## C8H6BrNS2 in No. 4
r2SCAN+rVV10 results
formation energy: 0.0 eV per atom

## SrAgBr2Cl in No. 11
r2SCAN+rVV10 results
electron mass (along b): 0.35 m_e
electron mass (at 13° from a): 0.38 m_e
electron mass (at 13° from the normal to the ab plane): 0.44 m_e